First-principles data

Calculations on a 2D form of Sb6S4Te5 with rev-vdW-DF2 (remark: doubtful) yield an IP of 5.25 eV.
Calculations on a substitutional cobalt impurity at the palladium site (Co_Pd) (next to 6 Au, 2 Cr and 4 Pd) in monoclinic CrPd3Au2 (space group P2/m) (1 of 12 replaced) with vdW-DF2 (remark: doubtful: it includes the strain energy of another functional's geometry) yield a substitution energy E_sub of 0.78 eV.
Calculations on orthorhombic SrNbO3 (001) (space group Pnma) (d_slab = 11.3 Å) with r²SCAN yield a surface energy γ of 1.44 J/m^2.
Calculations on tetragonal Pt4Pd4Bi (110) (space group I4/mmm) (d_slab = 12.0 Å) with MS-PBEl yield a work function of 5.30 eV.
With r²SCAN+SOC, we obtain for Ti5Re3 (space group Pmm2) a volume per atom of 15.7 A^3/atom.
Calculations on a substitutional gold impurity at the silver site (Au_Ag) (next to 10 Ag and 2 Pd) in trigonal Pd2Ag7 (space group P-31m) (1 of 21 replaced) with r²SCAN+D3(BJ)-ATM+SOC (remark: doubtful: it includes the strain energy of another functional's geometry) yield a substitution energy E_sub of -0.21 eV.
With HISS, we obtain for monoclinic ZrNbO4 (001) (space group C2/m) (d_slab = 19.2 Å) (remark: doubtful: a missing or small moment may come from starting with too little spin, or none) a calculated bandgap energy of 0.00 eV.
With HISS+SOC, we obtain for a 2D form of monoclinic Hf2Sn2PtSe10 (space group Cm) (2 layers thick) an IP of 6.35 eV.
With PET-OMat-S (machine-learned potential), we obtain for neutral ruthenium on the tin site (Ru_Sn) in tetragonal ZrRu2Sn (space group P4/mmm) (32-atom simulation cell, with respect to the elemental phases) a formation enthalpy of 1.91 eV.
Calculations on orthorhombic Y8C2BiSb3 (space group Amm2) with r²SCAN yield an average DOS within approximately ±0.4 eV of the Fermi level of 0.684 states/eV per atom and a mixing enthalpy with respect to I4/mmm Y4CSb2 and I4/mmm Y4CBi2 of 1.050 meV atom⁻¹.
With HSE, we obtain for monoclinic ordered Mg0.5Cd0.5S0.5Se0.5 (space group Cm) a calculated bandgap energy of 2.52 eV.
With LDA, we obtain for Sc3ZnAl3Ge2 (space group P31m) an average DOS within approximately ±0.4 eV of the Fermi level of 0.482 states/eV per atom.
Calculations on Ta substituting for W (next to 6 Ti and 8 W) in Ti2W5 (space group R-3m) (20% Ta) with HSEsol yield an average DOS within approximately ±0.4 eV of the Fermi level of 0.756 states/eV per atom.
With HSE, we obtain for a substitutional rhenium impurity at the silicon site (Re_Si) in tetragonal silicon disulfide (space group I-42d) (1 of 8 replaced) (remark: doubtful) a calculated width of the largest electronic gap close to E_F of 1.651 eV.
Calculations on Ru substituting for Zr in ZrGeO4 (space group C2/c) (1 in 4) with MS2 (remark: doubtful: it includes the strain energy of another functional's geometry) yield a substitution energy E_sub of 9.93 eV.
Calculations on a 2D form of 2H-tin disulfide (space group P-3m1) (5 layers thick) with LDA yield a calculated bandgap energy of 1.33 eV. Measurements on SnS2 (P-3m1) find a band gap of 2.27 eV (monolayer).